Formula & System & Method & Remark & Dopant or impurity segregation energy, bulk Ir substitutional site as zero (negative if trapped) [eV] \\
\hline
Mo solute at the Σ5(210)[001] STGB in fcc Ir & substituting on the most open Ir site, one solute atom per 0.83 nm² & r²SCAN & this method missed its lab check & 0.26 \\